Calculated properties

Ga on As's site near the interface of HfO2 on GaAs(110), 3.1 Å into the GaAs from interface 1, the upper (110) face of GaAs against HfO2, at a site bonded to 4 Ga
functional: TASK
remark: one site in one model; the same calculation in HSE06 missed its lab check
0/-2 trap level above the GaAs valence band edge: 0.55 eV

amorphous In-Ga-Zn oxide (In:Ga:Zn = 2:3:1), O atom (neighbours Ga at 1.86 Å (which has 4 O), Ga at 1.91 Å (4 O), In at 2.10 Å (5 O); 1.48 Å from the defect) at an O vacancy (charge +2; the missing O was bonded to 1 In and 2 Ga; nearest metals Ga at 1.9 Å, In at 2.0 Å, Ga at 2.2 Å, In at 2.9 Å and Ga at 3.6 Å)
functional: r²SCAN
remark: such values missed their lab check; a learned potential made the glass; includes a lasting rearrangement of the glass
oxygen-17 quadrupolar coupling C_Q: 4.25 MHz
EFG tensor asymmetry: 0.42

a-InGaZnO (In:Ga:Zn = 5:1:3), Zn atom (bonded to 4 O; 3.97 Å from the defect) at interstitial H (charge -1; as H on metal; nearest metals Zn at 1.7 Å, Zn at 1.9 Å, In at 2.3 Å, Ga at 2.4 Å and Zn at 3.1 Å)
functional: LAK on r²SCAN geometries
remark: such values missed their lab check; a learned potential made the glass; usually not the lowest form at this charge
⁶⁷Zn quadrupole coupling C_Q (eQV_zz/h): 30.0 MHz

clean Ru(10-10) single-crystal surface, ordered monolayer of the amine C6H7N (R-NH2 → RNH2*, R = phenyl), Γ = 4.36 molecules nm⁻², 2/cell
functional: optB88-vdW on rev-vdW-DF2 geometries
remark: not checked against measurements; noisy by about 0.05 eV
WF of the uncoated surface: 5.05 eV

reaction MoH2(EtCp)2* → MoH(EtCp)2* + H* on Mo(110) precovered with 9.1 H per nm², slab area 1.75 × 10⁻¹⁴ cm² per cell
functional: r²SCAN+rVV10//rev-vdW-DF2
remark: the same calculation in rev-vdW-DF2 missed its lab check on clean surfaces' barriers; an adsorbate's ring lies on the surface, and has nearly left its metal
Ea from the adsorbed reactant: 0.27 eV

amorphous Ga-Zn oxide (Ga:Zn = 2:1), O atom (bonded to 2 Ga and 1 Zn; 3.84 Å from the defect) at an O vacancy (charge +2; the missing O was bonded to 3 Ga; nearest metals Ga at 2.3 Å, Ga at 2.4 Å, Ga at 2.7 Å, Zn at 2.9 Å and Ga at 3.1 Å)
functional: r²SCAN
remark: such values missed their lab check; a learned potential made the glass; includes a lasting rearrangement of the glass
oxygen-17 quadrupolar coupling C_Q: -4.85 MHz
EFG tensor asymmetry: 0.89

bare (-111) surface of monoclinic ZrO2, Cl atom (in Cl2P; bonded to P, and to Zr of the surface; one of 2 alike) of reacted PCl3 (split into Cl2P (on O and Zr) and Cl (on Zr)), adsorbate coverage of 0.75 per nm²
functional: r²SCAN ΔSCF on r²SCAN+rVV10 geometries
remark: not checked against measurements; other products may be lower
ΔBE(Cl 2p3/2) vs. Cl bonded to P in PCl3(g): -1.70 eV
initial-state term of ΔEB(Cl 2p3/2) relative to Cl attached to P in PCl3 gas: -0.21 eV
final-state term of ΔBE(Cl 2p3/2) vs. gas-phase PCl3 (reference Cl bonded to P): -1.49 eV

Sb on the Si site at the tetragonal MoSi2(110)/N-terminated wurtzite AlN(000-1) coincidence interface, area per solute 0.71 nm², supercell with 4:9 surface cells, rotation angle 0.1°, in-plane strains in AlN of -2.8% and -3.1%
functional: r²SCAN
remark: not checked against measurements; an idealized interface, with no sites tried inside the AlN; may depend strongly on the coverage; the conductor would break within itself first; the fracture surfaces are metastable
E_seg^FS, substitutional solute from bulk MoSi2 to the MoSi2 fracture surface (negative = bound): -3.20 eV

monoclinic ScAl7N8 [Cm, No. 8], Ar interstitial, ordered alloy
functional: r²SCAN
remark: the guest may have taken a host atom's site
argon Bader net charge at a total defect charge of +3: -0.15 e
argon Bader net charge at a total defect charge of +2: -0.16 e

InAs (F-43m) with Zr on 3.12% of the In sites (5.6×10²⁰ cm⁻³), periodic array of neutral dopants, at the undoped r2SCAN+rVV10 lattice, site symmetry 222, no spin-orbit coupling
functional: LAK on r²SCAN geometries
remark: not checked against measurements; another form is close in energy, and other methods may prefer it; dopant states pin the Fermi level, so the carrier count is an estimate
Fermi energy measured from the bottom of the conduction band for rigid filling of the undoped host bands with as many electrons: 0.354 eV
density of states at EF with the host bands unperturbed and EF shifted to give the same electron concentration: 1e+20 per eV per cm³

aqueous acid attack by H3O⁺ on cluster-modeled GeO2 (Ge(OH)3-OGe(OH)3) with hydrolytic Ge-O bond rupture, 4 additional explicit H₂O, etchant at 1 mol L⁻¹, associative reaction path
functional: ωB97M-V/C-PCM//B3LYP-D4
remark: this method missed its lab check; probably too high, as the hydronium must stay beside the bond
free energy of the pre-reaction complex with respect to the isolated reactants at 25 °C: 24.5 kJ/mol
activation free energy from the separated reactants to the first transition state (Ge–O bond formation) at 25 °C: 55.2 kJ/mol
relative Gibbs energy of intermediate 1 (adduct, 25 °C, separated reactants = 0): 42.4 kJ/mol
ΔG of the second intermediate vs. separated reactants (adduct, 25 °C): 41.1 kJ/mol
relative Gibbs energy of intermediate 3 (adduct, 25 °C, separated reactants = 0): 52.4 kJ/mol
Gibbs free energy of the fourth transition state (Ge-O bond cleavage) relative to the separated reactants at 25 °C: 51.8 kJ/mol

hydroxylated monoclinic HfO2 (001) with a bridging OH density of 7.6 nm⁻², reaction O-H* + BCl3 → O-BCl2* + HCl (first ligand exchange), simulation box cross-sectional area: 1.06 nm2
functional: r²SCAN+rVV10
slab HOMO energy vs. vacuum before reaction: -7.11 eV
energy of the slab's lowest unoccupied state relative to the vacuum level before reaction: -2.31 eV
energy of the slab's highest occupied state with respect to vacuum after reaction and desorption of any gaseous byproduct: -7.46 eV
energy of the slab's lowest unoccupied state relative to the vacuum level after reaction and removal of any gas-phase product: -3.06 eV